Computed values

DFT-r2SCAN predicts that GaNbO3 (Fd-3m, cubic) has an enthalpy of formation of -2.17 eV atom⁻¹.
r2SCAN+rVV10 predicts that HoCCl6 (P-1, triclinic) (remark: 4f levels left out) has a calculated smallest direct gap of 4.12 eV.
DFT-HSE06 predicts that HgCoF6 (Fm-3m, cubic) has a calculated smallest direct gap of 2.13 eV, a crystallographic density D_x of 4.44 g/cm3 and an energy above the convex hull of competing phases of 55 meV per atom.
DFT-r2SCAN predicts that NaFe4As12 (Im-3, cubic) has an enthalpy of formation of -0.15 eV atom⁻¹.
DFT-r2SCAN predicts that In2NbO5 (Pc, monoclinic) has a crystallographic density D_x of 6.11 g/cm3, an energy above the convex hull of competing phases of 40 meV per atom and a cohesion energy of 5.41 eV atom⁻¹.
DFT-r2SCAN predicts that a Na3BO3(012) slab (P21/c, monoclinic) has a surface formation energy of 0.62 J m⁻².
r2SCAN+rVV10 gives V2Bi (I4/mmm, tetragonal) (remark: the magnetic order is undecided) a net spin moment of 0.00 μ_B/atom.
DFT-r2SCAN gives ZrReSi (P-62m) a cell volume per atom of 16.0 Å^3/atom.
DFT-r2SCAN predicts that TaMn7Ni8Sb8 (F-43m, cubic) has a bulk elastic modulus of 118 GPa.
r2SCAN+rVV10 predicts that Fe2SiO3Se (P21/c, monoclinic) has a crystallographic density D_x of 4.21 g/cm3, an energy above the convex hull of competing phases of 96 meV per atom and a cohesion energy of 5.44 eV atom⁻¹.
r2SCAN+rVV10 gives Ni2Sb2Se5 (C2/m) an enthalpy of formation of -0.28 eV atom⁻¹.
DFT-r2SCAN gives RuRe2O6 (P321, trigonal) a cell volume per atom of 10.4 Å^3/atom.